Calculated properties

transition-state theory on HSE06-D3(BJ)//r2SCAN+rVV10 with a ωB97M-V cluster correction gives the etch step (*Si)GeH3 + H2O(g) → *SiH + GeH3(OH)(g) (H2O breaking the last Ge-Si back bond) on H-covered Si(111) with one adatom bound to each topmost Si (periodic slab with a lateral area of 1.15 nm²) (remark: r2SCAN+rVV10 missed its lab check on barriers) a common logarithm of the rate in s⁻¹ per empty site for crossing the barrier from the gas at 1 Torr and 25 °C of -28.9, a common logarithm of the rate in s⁻¹ per empty site for crossing the barrier from the gas at 1 Torr and 250 °C of -15.6, a common logarithm of the rate in s⁻¹ per empty site for crossing the barrier from the gas at 1 Torr and 600 °C of -8.4 and a log₁₀[k(25 °C)/s⁻¹] for reaction from the adsorbed complex of -22.7. hybrid DFT (HSE06) predicts that an O vacancy with added F near the interface of SiO2 on the polar faces of 4H-SiC (0.9 Å deep in amorphous SiO2 measured from interface 1, SiO2 on the (0001) Si face of 4H-SiC) (remark: one site in one model; not checked against measurements) has a binding energy of F relative to a free F atom (positive if bound), charge state +1 before and after binding of 6.94 eV, a binding energy of F relative to a free F atom (positive if bound), charge state 0 before and after binding of 3.92 eV, an energy gained on binding a free F atom with the Fermi level at the top of the 4H-SiC valence band of 6.00 eV and a F binding energy relative to the gas-phase atom (positive when bound, EF midway between the VBM and CBM of 4H-SiC) of 5.13 eV. PBEsol (partly with r2SCAN force constants) + T-matrix and Boltzmann transport predicts that the Mg_Ge defect in zinc-blende GeSi (ordered model, q = -2, n_def = 1×10²⁰ cm⁻³, T = 300 K, BTE-RTA without phonon-carrier scattering) (remark: the same calculation in r2SCAN missed its lab check on dopants that give free carriers; the change in the bonds probably reaches beyond the atoms calculated; the real, disordered material conducts heat much less well) has an upper cutoff frequency for 50% of the cumulative phonon thermal conductivity of 1.3 THz and a phonon mean free path (MFP) at which cumulative κ reaches 50% of the total of 840 nm. ωB97M-V//ωB97X-D3(BJ) predicts that the gas-phase dissociation AlH(nPr) → Al(nPr) + H (remark: not checked against measurements) has a BDE at 0 K of 1.90 eV. HSE06-D3(BJ) on r2SCAN+rVV10 geometries gives an antiparallel bilayer of boron phosphide on WS2 in AbA Ba stacking (sites labeled bottom to top, uppercase for anions and lowercase for cations, strained to the same lattice parameter) (remark: not checked against measurements) an electrostatic potential offset between vacuum plateaus (top minus bottom) of 58.0 mV. DFT (r2SCAN) gives monoclinic Hf0.5Zr0.5O2 (P21/c) alloyed with Ge at 3.12% of the metal sites (σ = 0, single SQS configuration, Zr16Hf15GeO64) (remark: not checked against measurements) a smallest of the three pseudocubic lattice parameters of 5.126 angstrom, an intermediate pseudo-cubic cell parameter of 5.177 angstrom and a longest cell edge in the pseudocubic setting of 5.330 angstrom. PBE0-D3(BJ)//ωB97X-D3(BJ) gives gaseous La(iPr-fmd) (name: (N,N'-diisopropylformamidinato)lanthanum) (remark: a ground state's spin is unsure) a ΔE(singlet → triplet) excluding zero-point energy of 0.03 eV. ωB97M-V//ωB97X-D3(BJ) gives the gas-phase dissociative ionization e⁻ + GaMe(OtBu) → GaMe⁺ + OtBu + 2 e⁻ (remark: not checked against measurements) a thermodynamic threshold energy at 0 K of 10.13 eV.